formula & space group & case & method & remark & result \\
\hline
TiN & Fm-3m & randomly placed Cl atoms on N sites, 2.9 per 100 lattice sites, or 6% of the N sites & GGA-PBEsol & - & typical Cl–Cl nearest-neighbor distance 4.59 Å; typical nearest-neighbor distance from Cl to N 2.94 Å; typical nearest-neighbor distance from Cl to Ti 2.37 Å; typical N–N nearest-neighbor distance 2.95 Å; typical nearest-neighbor distance from N to Ti 2.10 Å; typical Ti–Ti nearest-neighbor distance 2.85 Å \\
copper & Fm$\bar{3}$m & chlorine atoms randomly occupying copper lattice sites, c = 2.9/100 per lattice site & GGA-PBEsol & - & typical Cl–Cl nearest-neighbor distance 3.50 Å; typical nearest-neighbor distance from Cl to Cu 2.39 Å; typical Cu–Cu nearest-neighbor distance 2.49 Å \\
W2N & I41/amd & randomly placed Cl atoms on N sites, 6.2 per 100 lattice sites, or 19% of the N sites & GGA-PBEsol & the lattice partly rebuilt itself on relaxing; a cell changed shape, which a film might not allow; not fully relaxed & typical Cl–Cl nearest-neighbor distance 3.62 Å; typical nearest-neighbor distance from Cl to N 2.69 Å; typical nearest-neighbor distance from Cl to W 2.32 Å; typical N–N nearest-neighbor distance 2.78 Å; typical nearest-neighbor distance from N to W 2.06 Å; typical W–W nearest-neighbor distance 2.67 Å \\